First-principles data

At the r2SCAN meta-GGA level, the Fe2Co3 (0001) surface (R-3m) (thickness t = 10.1 Å) (remark: not the ground state) shows a vacuum work function of 4.92 eV.